Calculations on tetragonal Al$_{2}$IrMo$_{5}$ [P$\bar{4}$m2] with SevenNet-0 (machine-learned potential) yield a bulk modulus of 254 GPa.
With mTASK, we obtain for cubic BiNbOs [F$\bar{4}$3m] a mean electron effective mass of 0.33 electron masses.